Simulation summary

According to r²SCAN, the (011) surface of orthorhombic Be2PCl [Pna2_1] has a surface energy per unit area of 0.43 J/m^2.
According to r²SCAN, eta2-CuAl has a minimum site-exchange energy of two unlike atoms of 0.70 eV.
According to r2SCAN+rVV10, tetragonal Rh2InGa [P4/mmm] has a calculated density of 10.93 g cm⁻³, a decomposition energy (negative if stable) of 9 meV atom⁻¹, a cohesive energy per atom of 4.96 eV per atom and a N(EF) of 0.30 per eV per atom.
According to r²SCAN, tetragonal ThPd8 [I4/mmm] has a shear elastic modulus of 42 GPa and an E-modulus of 116 GPa.
At the r²SCAN level, orthorhombic Sr5Cr2O7 [Immm] shows a shear elastic modulus of 67 GPa and an E-modulus of 165 GPa.
At the r²SCAN level, alpha-ditungsten carbide [P-3m1] shows a shear elastic modulus of 163 GPa and an E-modulus of 421 GPa. When W2C (phase not stated) is measured, the Young's modulus is 419.72 GPa (293 K).
According to r²SCAN, hexagonal Hf6Tl3C4 [P-6m2] has a calculated density of 13.08 g cm⁻³, a decomposition energy (negative if stable) of 33 meV atom⁻¹, a cohesive energy per atom of 6.53 eV per atom and a N(EF) of 0.23 per eV per atom.
According to HSE, orthorhombic GaCr3O6 [Pna2_1] has a volume of 10.1 Å³ per atom.
According to r²SCAN, the (100) surface of cubic Mg2Pd6B [Fm-3m] has a surface energy per unit area of 1.59 J/m^2.
According to r2SCAN+rVV10, tetragonal CuHg3Be3AlTe8 [P-4] has a magnetization M of 0.00 μ_B/atom.
According to GGA-PBEsol, rhombohedral ThHfC2 [R-3m] has a B0 of 184 GPa.
At the r²SCAN level, monoclinic CuCrTi2S6 [Cm] shows a shear elastic modulus of 31 GPa and an E-modulus of 77 GPa.
According to r²SCAN, orthorhombic Pa2Ni8CuSi [Pmmm] has a calculated density of 10.68 g cm⁻³, a decomposition energy (negative if stable) of 21 meV atom⁻¹, a cohesive energy per atom of 5.33 eV per atom and a N(EF) of 0.62 per eV per atom.
At the r²SCAN level, tetragonal Nb40W8Os16O [P-4m2] (spin-unpolarized) shows a formation energy per atom of -0.28 eV per atom.
According to r²SCAN, the (10-12) surface of hexagonal Ni2Ga2Ge [P6_3/mmc] (spin-unpolarized) has a surface energy per unit area of 1.04 J/m^2.
At the band alignment in G0W0 (on r2SCAN's bands) level, the (10-1) surface of monoclinic Ti3SnO8 [P2] (remark: a learned potential puts a cut that couldn't be used 0.43 J/m² lower) shows an IP (G0W0) of 9.47 eV and a depth of the G0W0 conduction band minimum below the vacuum level at the most stable surface of 5.28 eV.
At the r²SCAN level, trigonal Fe2Co3Si [P-3m1] shows a largest local moment of 3.11 μB, a net magnetization of 1.89 T, an abs((N_↑ − N_↓)/(N_↑ + N_↓)) at EF of 34 % and an energy of the lowest non-ferromagnetic order relative to the ferromagnetic state of 108 meV per magnetic atom.
According to r2SCAN+rVV10, monoclinic TiSnWO7 [P2_1/c] has a volume of 11.3 Å³ per atom.
According to r2SCAN+rVV10, triclinic KH2S3 [P-1] has a theoretical VBM–CBM gap of 2.39 eV.
According to r²SCAN, tetragonal CaBeBCN [P4/mbm] has a magnetization M of 0.00 μ_B/atom.
According to r²SCAN, TiMoC2 [R-3m] has a calculated density of 6.85 g cm⁻³, a decomposition energy (negative if stable) of 109 meV atom⁻¹, a cohesive energy per atom of 6.91 eV per atom and a N(EF) of 0.31 per eV per atom.
At the HSE level, rhombohedral KBe6IBr12 [R-3] shows a theoretical VBM–CBM gap of 4.08 eV.
According to r²SCAN, Pb3HfO8 [P2/c] has a calculated density of 9.64 g cm⁻³, a decomposition energy (negative if stable) of 14 meV atom⁻¹ and a cohesive energy per atom of 4.79 eV per atom.
According to HSE06+D3, CaIn2S4 [R-3m] has a magnetization M of 0.00 μ_B/atom.
According to the study of a defect (r2SCAN+rVV10, against HSE06's band edges, with one trapped carrier's self-interaction removed), the H interstitial in cubic Cs2MnAl(CN)6 [Fm-3m] has a ΔHf of the defect at EF = E_VBM + Eg/2 in its most favorable growth limit of 1.93 eV.
At the GGA-PBEsol level, LiNbO3-type magnesium titanate [R3c] shows a theoretical VBM–CBM gap of 3.47 eV. In experiments on MgTiO3 (R-3), the band gap is 3.7 eV (298 K).
According to r²SCAN, the (310) surface of TiRuO4 [Cmmm] has a surface energy per unit area of 1.19 J/m^2.
At the r²SCAN level, monoclinic MoNi [P2_1/m] shows a volume of 12.9 Å³ per atom.
At the r²SCAN level, orthorhombic TlNb3O8 [Cmm2] shows a formation energy per atom of -2.64 eV per atom.
According to r²SCAN, trigonal Hf3CdB4Bi [P3m1] has a volume of 14.7 Å³ per atom.
At the r²SCAN level, the (010) surface of orthorhombic Hf3GaN [Cmcm] shows a surface energy per unit area of 2.25 J/m^2.
At the r²SCAN level, orthorhombic LaIrSe3 [Pnma] shows a B0 of 88 GPa.